Calculated properties

With PBEsol+DMFT, we obtain for Y₂CoPdC in P4/mmm a largest local d moment surviving at long times in the paramagnet of 0.207 Bohr magnetons, a largest instantaneous d-shell moment m_inst of 1.481 Bohr magnetons and a quasiparticle mass enhancement factor m*/m_b of 1.218. With PBEsol+DMFT, we obtain for LaRh₂PdB in P4/mmm a largest local d moment surviving at long times in the paramagnet of 0.021 Bohr magnetons, a largest instantaneous d-shell moment m_inst of 1.198 Bohr magnetons and a quasiparticle mass enhancement factor m*/m_b of 1.053. Calculations on CoV in Pm3̄m with PBEsol+DMFT yield a largest local d moment surviving at long times in the paramagnet of 0.819 Bohr magnetons, a largest instantaneous d-shell moment m_inst of 1.987 Bohr magnetons and a quasiparticle mass enhancement factor m*/m_b of 2.232. With PBEsol+DMFT, we obtain for B1 NbC (+2.25% axial strain in the [111] direction) a largest local d moment surviving at long times in the paramagnet of 0.024 Bohr magnetons, a largest instantaneous d-shell moment m_inst of 1.653 Bohr magnetons and a quasiparticle mass enhancement factor m*/m_b of 1.054. Calculations on TaVSiC₃ in P3m1 with PBEsol+DMFT yield a largest local d moment surviving at long times in the paramagnet of 0.187 Bohr magnetons, a largest instantaneous d-shell moment m_inst of 1.671 Bohr magnetons and a quasiparticle mass enhancement factor m*/m_b of 1.139. With PBEsol+DMFT, we obtain for rutile NbO₂ (in the MoO₂ lattice) a largest local d moment surviving at long times in the paramagnet of 0.407 Bohr magnetons, a largest instantaneous d-shell moment m_inst of 1.486 Bohr magnetons and a quasiparticle mass enhancement factor m*/m_b of 1.517. Calculations on Ru₂Rh₃Al₅ in P4/mmm with PBEsol+DMFT yield a largest local d moment surviving at long times in the paramagnet of 0.076 Bohr magnetons, a largest instantaneous d-shell moment m_inst of 1.359 Bohr magnetons and a quasiparticle mass enhancement factor m*/m_b of 1.117. With PBEsol+DMFT, we obtain for NbMoAl6 in P4/mmm a largest local d moment surviving at long times in the paramagnet of 0.465 Bohr magnetons, a largest instantaneous d-shell moment m_inst of 1.755 Bohr magnetons and a quasiparticle mass enhancement factor m*/m_b of 1.367.